DFT results

According to DFT (r2SCAN), a Ga atom (bonded to 4 O at 1.82 to 1.89 Å) in am-Ga2O3 (defect-free, melt-quenched sample 6) (remark: such values missed their lab check; a learned potential made the glass) has a quadrupole coupling C_Q of ⁷¹Ga of 14.6 MHz and a field-gradient asymmetry η of 0.60. According to DFT (r2SCAN), a Ga atom (bonded to 5 O at 1.85 to 2.18 Å) in a-InGaO (In:Ga = 1:2) (defect-free, melt-quenched sample 8) (remark: such values missed their lab check; a learned potential made the glass) has a quadrupole coupling C_Q of ⁷¹Ga of 24.3 MHz and a field-gradient asymmetry η of 0.81. According to DFT (r2SCAN), a Ga atom (bonded to 4 O; 3.14 Å from the defect) at interstitial H (charge +1; as a hydroxyl; nearest metals Ga at 2.4 Å, Zn at 2.4 Å, Ga at 2.6 Å, Ga at 3.1 Å and Ga at 3.3 Å) in a-GaZnO (Ga:Zn = 2:1) (remark: such values missed their lab check; a learned potential made the glass; the sign means little, as η is near 1) has a quadrupole coupling C_Q of ⁷¹Ga of -13.5 MHz and a field-gradient asymmetry η of 0.93. At the DFT (r2SCAN) level, a Ga atom (bonded to 4 O at 1.82 to 1.89 Å) in amorphous In-Ga-Zn oxide (In:Ga:Zn = 3:1:1) (defect-free, quenched sample 7) (remark: such values missed their lab check; a learned potential made the glass; the sign means little, as η is near 1) shows a quadrupole coupling C_Q of ⁷¹Ga of -13.9 MHz and a field-gradient asymmetry η of 0.93. According to LAK on r²SCAN geometries, a Ga atom (bonded to 4 O; 3.65 Å from the defect) at interstitial H (charge +1; as a hydroxyl; nearest metals In at 2.6 Å, Ga at 2.6 Å, In at 2.7 Å, In at 2.8 Å and In at 3.5 Å) in a-InGaO (In:Ga = 2:1) (remark: such values missed their lab check; a learned potential made the glass) has a quadrupole coupling C_Q of ⁷¹Ga of -17.0 MHz. According to DFT (r2SCAN), a Ga atom (with a share of the trapped electrons; neighbours O at 1.91, 1.92 and 1.95 Å; nearest metal In at 2.82 Å; 2.52 Å from the defect) at an O vacancy holding one H (charge -1; as H on metal; the missing O was bonded to 2 In, 1 Ga and 1 Zn; nearest metals Zn at 2.0 Å, In at 2.2 Å, In at 2.3 Å, Ga at 2.5 Å and Ga at 3.3 Å) in a-In–Ga–Zn–O with cation ratio In:Ga:Zn = 4:1:1 (remark: such values missed their lab check; a learned potential made the glass; it may ionize in a larger cell; metals trap two of the electrons, and in HSE06 such forms are almost never as stable as charge +1; the sign means little, as η is near 1) has a quadrupole coupling C_Q of ⁷¹Ga of 13.2 MHz and a field-gradient asymmetry η of 0.84. At the HSE06 on r²SCAN geometries level, a Ga atom (bonded to 5 O; to 4 O without the defect; 3.24 Å from the defect) at interstitial H (charge -1; as H on metal; nearest metals Ga at 1.6 Å, Ga at 1.8 Å, Ga at 2.8 Å, In at 3.0 Å and Ga at 3.2 Å) in a-In–Ga–Zn–O with cation ratio In:Ga:Zn = 1:2:1 (remark: such values missed their lab check; a learned potential made the glass; usually not the lowest form at this charge; the sign means little, as η is near 1) shows a quadrupole coupling C_Q of ⁷¹Ga of 20.8 MHz. According to HSE06 on r²SCAN geometries, a Ga atom (bonded to 4 O; 3.66 Å from the defect) at an O vacancy (charge 0; the missing O was bonded to 3 Ga; nearest metals Ga at 1.6 Å, Ga at 2.5 Å, Zn at 2.6 Å, Ga at 2.6 Å and Ga at 3.3 Å) in a-In–Ga–Zn–O with cation ratio In:Ga:Zn = 1:3:2 (remark: such values missed their lab check; a learned potential made the glass) has a quadrupole coupling C_Q of ⁷¹Ga of 9.4 MHz. At the HSE06 on r²SCAN geometries level, a Ga atom (bonded to 4 O at 1.81 to 1.88 Å) (the higher in coupling of 2 such) in a-GaZnO (Ga:Zn = 1:2) (defect-free, melt-quenched sample 6) (remark: such values missed their lab check; a learned potential made the glass) shows a quadrupole coupling C_Q of ⁷¹Ga of 15.5 MHz. At the HSE06 on r²SCAN geometries level, a Ga atom (bonded to 4 O; 4.00 Å from the defect) at an O vacancy (charge +2; the missing O was bonded to 2 In and 1 Ga; nearest metals In at 2.3 Å, Ga at 2.3 Å, In at 2.4 Å, Ga at 3.2 Å and In at 3.4 Å) in a-InGaO (In:Ga = 3:1) (remark: such values missed their lab check; a learned potential made the glass; includes a lasting rearrangement of the glass) shows a quadrupole coupling C_Q of ⁷¹Ga of 21.4 MHz. According to HSE06 on r²SCAN geometries, a Ga atom (bonded to 5 O; 3.52 Å from the defect) at an O vacancy with one H 3.6 Å away (charge -1; as H on metal; the missing O was bonded to 4 Zn; the metals nearest to the vacant site are Zn at 1.6 Å, In at 1.6 Å, Zn at 1.9 Å, Zn at 3.3 Å and Zn at 3.5 Å) in amorphous In-Ga-Zn oxide (In:Ga:Zn = 1:3:6) (remark: such values missed their lab check; a learned potential made the glass; metals trap two of the electrons, and in HSE06 such forms are almost never as stable as charge +1) has a quadrupole coupling C_Q of ⁷¹Ga of 10.0 MHz. At the DFT (r2SCAN) level, a Ga atom (bonded to 4 O; 3.32 Å from the defect) at an O vacancy holding one H (charge -1; as H on metal; the missing O was bonded to 1 In and 2 Ga; nearest metals Ga at 1.8 Å, In at 2.1 Å, Ga at 2.1 Å, Ga at 3.4 Å and Ga at 3.6 Å) in a-InGaO (In:Ga = 1:5) (remark: such values missed their lab check; a learned potential made the glass; metals trap two of the electrons, and in HSE06 such forms are almost never as stable as charge +1) shows a quadrupole coupling C_Q of ⁷¹Ga of -17.2 MHz and a field-gradient asymmetry η of 0.70. At the HSE06 on r²SCAN geometries level, a Ga atom (bonded to 4 O at 1.81 to 1.92 Å) (the 4th highest in coupling of 6 such) in amorphous Ga-Zn oxide (Ga:Zn = 1:1) (defect-free, quenched sample 3) (remark: such values missed their lab check; a learned potential made the glass) shows a quadrupole coupling C_Q of ⁷¹Ga of -17.5 MHz. At the DFT (r2SCAN) level, a Ga atom (bonded to 4 O; 3.61 Å from the defect) at an O vacancy (charge 0; the missing O was bonded to 1 Ga and 2 Zn; nearest metals Ga at 1.5 Å, Zn at 1.6 Å, Zn at 2.5 Å, Ga at 3.2 Å and Ga at 3.5 Å) in a-GaZnO (Ga:Zn = 5:1) (remark: such values missed their lab check; a learned potential made the glass; the sign means little, as η is near 1) shows a quadrupole coupling C_Q of ⁷¹Ga of 14.5 MHz and a field-gradient asymmetry η of 0.93. At the HSE06 on r²SCAN geometries level, a Ga atom (bonded to 4 O at 1.81 to 1.87 Å) (the 2nd highest in coupling of 3 such) in a-GaZnO (Ga:Zn = 1:5) (defect-free, melt-quenched sample 6) (remark: such values missed their lab check; a learned potential made the glass) shows a quadrupole coupling C_Q of ⁷¹Ga of 13.4 MHz. At the HSE06 on r²SCAN geometries level, a Ga atom (bonded to 4 O; to 5 O without the defect; 2.40 Å from the defect) at an O vacancy holding one H (charge +1; as H on metal; the missing O was bonded to 3 In and 1 Ga; nearest metals In at 2.3 Å, In at 2.4 Å, Ga at 2.4 Å, In at 2.5 Å and Ga at 2.8 Å) in amorphous In-Ga-Zn oxide (In:Ga:Zn = 2:3:1) (remark: such values missed their lab check; a learned potential made the glass) shows a quadrupole coupling C_Q of ⁷¹Ga of 13.4 MHz.